Simulation summary

With GW (G0W0 from PBEsol), we obtain for Ba2ZrTiO6 (P4/mmm) (at 16 GPa) a calculated smallest direct gap of 4.054 eV. With PET-OMat-S (machine-learned potential), we obtain for NiCdZn2 (P4/mmm, no. 123) (remark: without LO-TO splitting) a highest Γ-point phonon frequency of 201 cm⁻¹. With r2SCAN, we obtain for NaCl-type indium(III) phosphide a second-order elastic constant C44 of 33.02 GPa. With PBEsol, we obtain for Ca3Mn2O7 (Cmcm) an average electron effective mass of 1.11 m_0. With CHGNet 0.3.0 (machine-learned potential), we obtain for beta′-AgZn (Pm-3m) (remark: without LO-TO splitting) a highest Γ-point phonon frequency of 102 cm⁻¹. Calculations on MoSeTe (P-6m2, no. 187) (-3% (0001) biaxial strain) with rev-vdW-DF2 yield an a-axis lattice constant of 3.313 angstrom, a lattice parameter c of 13.75 angstrom, a mass density of 7.687 g/cm^3, a mean nearest-neighbour (NN) spacing of 2.621 angstrom, a shortest Mo–neighbor distance in the first coordination shell of 2.542 angstrom and a maximum distance from Mo to its first-shell neighbors of 2.699 angstrom. Calculations on MnNBr (Cmmm) (at 6 GPa) with revPBE yield a total magnetic moment per atom of 0.94 μ_B/atom. Calculations on La2ScAlO6 (P-6m2, no. 187) (in the unit cell of Y2ScAlO6) with PBEsol (remark: without LO-TO splitting) yield a highest Γ-point phonon frequency of 921 cm⁻¹. Calculations on NaLiTaNbO6 (R3, no. 146) (-3% (11-20) biaxial strain) with PET-OMAD-S (machine-learned potential) yield a strain energy of 16.46 meV/atom and an average in-plane stress (tensile positive) of -8.152 GPa. Calculations on TiGeO4 (P-42_1m, no. 113) with PBE yield a softest optical mode frequency at q = 0 (negative if unstable) of 20.20 cm⁻¹, an orientationally averaged electronic relative permittivity εr,∞ of 6.252 and a directionally averaged long-wavelength refractive index of 2.500. Calculations on Si5Ge3 (P-43m, no. 215) (uniaxial [110] strain of -2.25%) with Tersoff (force field) yield a softest optical mode frequency at q = 0 (negative if unstable) of 174.7 cm⁻¹. With PBEsol, we obtain for Fe7Pd (Cmmm, no. 65) (uniaxial [100] strain of -1%) a density of electronic states g(E) within roughly 0.2 eV on either side of the Fermi level of 0.921 states/eV per atom, a spin polarization ratio near the Fermi energy of 3.02 % and a maximum site-projected spin moment of 2.684 Bohr magnetons. Calculations on SnGe5Si2 (R3m, no. 160) (-1.5% (0001) biaxial strain) with PBE yield a V/N of 23.8 A^3/atom. Calculations on Al6P5As (P3m1, no. 156) with GFN1-xTB (tight binding) yield a V/N of 21.5 A^3/atom. With PET-OMat-S (machine-learned potential), we obtain for SnGe2Te3 (Cm) (-3% biaxial strain in the (100) plane) a V/N of 28.8 A^3/atom. With PBE, we obtain for SnSi4C5 (I-4m2, no. 119) a V/N of 11.6 A^3/atom. Calculations on a freestanding sheet of As2Se3 (arsenic selenide) with HSE06@PBE yield a calculated energy band gap of 2.13 eV. With MACE-MPA-0+D3(BJ) (machine-learned potential), we obtain for Cd4Zn4STe7 (Cm) a V/N of 30.4 A^3/atom. Calculations on SrHfZn2 (P4/mmm) with LDA yield a density of electronic states g(E) within roughly 0.2 eV on either side of the Fermi level of 0.647 states/eV per atom. With PBE+D3(BJ), we obtain for WMoS2Se2 (P-6m2, no. 187) (+1% (0001) biaxial strain) an a-axis lattice constant of 3.243 angstrom, a lattice parameter c of 12.41 angstrom, a mass density of 7.373 g/cm^3, a mean nearest-neighbour (NN) spacing of 2.474 angstrom, a shortest S–neighbor distance in the first coordination shell of 2.427 angstrom and a maximum distance from S to its first-shell neighbors of 2.427 angstrom. With rev-vdW-DF2, we obtain for HfSSe (P3m1, no. 156) (uniaxial [1-100] strain of -0.75%) a softest optical mode frequency at q = 0 (negative if unstable) of 98.34 cm⁻¹. With PBE, we obtain for hexagonal lanthanum(III) chloride (+1.2% (0001) biaxial strain) an a-axis lattice constant of 7.684 angstrom, a lattice parameter c of 4.328 angstrom, a mass density of 3.681 g/cm^3, a mean nearest-neighbour (NN) spacing of 2.947 angstrom, a shortest Cl–neighbor distance in the first coordination shell of 2.947 angstrom and a maximum distance from Cl to its first-shell neighbors of 3.500 angstrom. In the lab, unstrained LaCl3 (Y(OH)3 type, P63/m) shows a = 7.48, c = 4.38 Å. In the lab, unstrained LaCl3 (hexagonal, P63/m) shows a density of 3.842 g/cm³ (293 K). With PBE, we obtain for NaCrP2S7 (C2, no. 5) (remark: doubtful) a reciprocal of the direction-averaged inverse hole effective mass of 3.295 m_0. Calculations on ZrPtSi2 (Pmn21) with PW91 yield a density of electronic states g(E) within roughly 0.2 eV on either side of the Fermi level of 0.266 states/eV per atom.